DFT results

H_O in a-GaZnO (Ga:Zn = 5:1)
functional: DFT-r2SCAN
remark: a learned potential made the glass; not checked against measurements; leaves out levels buried in the valence band
σ(occupied KS defect level) over sites, q = -1: 0.27 eV

H_i in low-density a-InGaZnO4 (ρ = 5.24 g/cm³)
functional: HSE06 (relaxed in HSE06)
remark: a learned potential made the glass; not checked against measurements; leaves out levels buried in the valence band; some of its traps are shallow in r2SCAN, and may ionise in a larger cell
standard deviation over sites of the filled Kohn-Sham defect level (charge -1, as a hydroxyl beside two trapped electrons): 0.39 eV

hydrogen-occupied oxygen vacancy (one H) in a-In-Ga-Zn-O, metal atomic ratio In:Ga:Zn = 1:1:4
functional: HSE06 (relaxed in HSE06)
remark: a learned potential made the glass; not checked against measurements; leaves out levels buried in the valence band; some of its traps are shallow in r2SCAN, and may ionise in a larger cell
σ(occupied KS defect level) over sites, q = -1: 0.33 eV

an O vacancy holding one H in amorphous In-Ga oxide (In:Ga = 3:1)
functional: DFT-HSE06
remark: a learned potential made the glass; not checked against measurements; leaves out levels buried in the valence band; some of its traps are shallow in r2SCAN, and may ionise in a larger cell
σ(occupied KS defect level) over sites, q = -1: 0.38 eV

hydrogen-occupied oxygen vacancy (one H) in a-In-Ga-Zn-O, metal atomic ratio In:Ga:Zn = 1:3:2
functional: DD-PBE0
remark: a learned potential made the glass; not checked against measurements; leaves out levels buried in the valence band; some of its traps are shallow in r2SCAN, and may ionise in a larger cell
σ(occupied KS defect level) over sites, q = -1: 0.50 eV

an O vacancy holding one H in amorphous In-Ga-Zn oxide (In:Ga:Zn = 2:3:1)
functional: HISS
remark: a learned potential made the glass; not checked against measurements; leaves out levels buried in the valence band; some of its traps are shallow in r2SCAN, and may ionise in a larger cell
σ(occupied KS defect level) over sites, q = -1: 0.48 eV

oxygen vacancy in 1:4:1 amorphous In-Ga-Zn oxide (In:Ga:Zn cation ratio)
functional: HSE06 (relaxed in HSE06)
remark: a learned potential made the glass; probably too shallow; leaves out levels buried in the valence band; some of its traps are shallow in r2SCAN, and may ionise in a larger cell
σ(occupied KS defect level) over sites, q = 0: 0.37 eV

amorphous gallium zinc oxide (Ga:Zn = 2:1 in atomic ratio) with interstitial hydrogen
functional: DFT-r2SCAN
remark: a learned potential made the glass; not checked against measurements; leaves out levels buried in the valence band; some of its traps are shallow in r2SCAN, and may ionise in a larger cell
standard deviation over sites of the filled Kohn-Sham defect level (charge -1, as a hydroxyl beside two trapped electrons): 0.37 eV

an O vacancy holding one H in amorphous Ga2O3
functional: DFT-HSE06
remark: a learned potential made the glass; not checked against measurements; leaves out levels buried in the valence band
σ(occupied KS defect level) over sites, q = -1: 0.54 eV

oxygen vacancy (V_O) in amorphous indium zinc oxide with In:Zn = 1:2
functional: HSE06 (relaxed in HSE06)
remark: a learned potential made the glass; probably too shallow; leaves out levels buried in the valence band; some of its traps are shallow in r2SCAN, and may ionise in a larger cell
σ(occupied KS defect level) over sites, q = 0: 0.30 eV

hydrogen interstitial defect in amorphous In-Ga-Zn oxide of metal composition In:Ga:Zn = 10:1:1
functional: DD-PBE0
remark: a learned potential made the glass; not checked against measurements; leaves out levels buried in the valence band; some of its traps are shallow in r2SCAN, and may ionise in a larger cell
standard deviation over sites of the filled Kohn-Sham defect level (charge -1, as a hydroxyl beside two trapped electrons): 0.40 eV